Compound  Space group  System  Method  Remark  Result
MgPt₂Y  Fm3̄m  (110) surface plane, 9.4 Å film  DFT-LDA  -  density of states within about 0.2 eV of the Fermi level 0.462 states/eV per atom
AlIrSc₂  Fm3̄m  Y(Sc) center, 1 in 16  r2SCAN meta-GGA  -  substitution energy 0.63 eV
MoNbTa₆  Cmmm  neutral Nb(Mo) center, 32-atom cell  r2SCAN+SOC  -  density of states within about 0.4 eV of the Fermi level 1.231 states/eV per atom
Ca₃OSi  Imma  Te(Si) center, 1 in 6  r2SCAN meta-GGA  -  lattice constant a 6.652 Å; lattice constant b 9.422 Å; lattice constant c 6.666 Å; mean distance from the doped site to its 12 nearest neighbours 3.422 Å; change in volume per atom 0.711 %
Nb4N5  I4/m  (110) surface, 19.3 Å film  r2SCAN+SOC  doubtful: it includes the strain energy of another functional's geometry  surface energy 2.33 J/m2
FeSi  Pm-3m  Sn substituting for Fe, 25% Sn  MS-B86bl  -  density of states within about 0.4 eV of the Fermi level 0.566 states/eV per atom
Mg₂SSe₂Zn  Cmc2₁  Sb(Se) center, 1 in 16  r2SCAN+rVV10  -  net spin moment of the cell 1 μB; largest spin moment on one atom 0.297 μB
LaPd₂RhSn₃Y₂  Amm2  -  HSE06 hybrid DFT  doubtful: it includes the strain energy of another functional's geometry  formation energy -1.12 eV/atom
CdHgSe₄Zn₂  I4̄  -  Stillinger-Weber (force field)  -  transverse speed of sound in a polycrystal 2.048 km/s; elastic Debye temperature 232.5 K
C₂N₂NbZr₃  R3̄m  neutral Zr(Nb) center, 32-atom cell, from the pure elements  vdW-DF2  doubtful: it includes the strain energy of another functional's geometry  formation energy -0.40 eV
In₂MgSc₃  -  (101̄0)-oriented slab, about 9 Å thick ({211} on the underlying cubic axes), with Al for the outermost In  HSE06 hybrid DFT  -  work function 3.66 eV
GaMg₁₄Sn  Amm2  neutral Hᵢ center, 32-atom cell  HSE03  -  density of states within about 0.4 eV of the Fermi level 0.342 states/eV per atom